Simulation summary

| Formula | Symmetry | Theory | Bulk modulus [GPa] |
|---|---|---|---|
| Rb2TiBr6 | Fm-3m | DFT (r2SCAN) | 14 |